Computed values

crystal, space group, theory, calculated minimum vertical gap between the valence and conduction bands [eV], calculated electronic band gap E_g with SOC included [eV]
RuC3O3Br2, C2/m, HSE06, 3.50, 3.38